rev-vdW-DF2 run on reaction Rh(PF3)* → Rh* + PF3* on Al/Rh-terminated RhAl(110) precovered with 7.9 P per nm², surface cell area 1.01 nm² (remark: the layer has a lower arrangement that the search missed; the surface itself rearranges; counts from the reactant's rearranged layer; the top may be too high, as its layer is in a higher form than the reactant's; the search may have missed a lower arrangement of the layer; the barrier may be too low, as DFT didn't follow the whole path) finished: Rh-P distance in the transition state (breaking bond) = 3.32 Å, magnitude of the transition state's imaginary frequency (rigid slab) = 41 cm-1, net Bader charge on the adsorbate in the transition state = -0.39 e, zero-point correction to the forward barrier = -0.03 eV